Calculated properties

Formula  Space group  System  Functional  Result
WMn₂B₄  Immm  (010)-plane biaxial strain: +4.5%  MACE-MPA-0 (machine-learned potential)  elastic strain energy 56.56 meV/atom; avg. in-plane stress (+ = tension) 22.50 GPa
Na₃Ba₃As₂Bi  P-62m  4.5 GPa  PBEsol  mh* (harmonic average over directions) 0.198 mₑ
CsCoZrF₇  Cmcm  -  PBE+U  lattice parameter along the a axis 6.576 Å; b-axis lattice constant 11.32 Å; c-axis lattice parameter 8.419 Å
InBPAs  R3m  -  BEEF-vdW  enthalpy of formation 0.0 eV atom⁻¹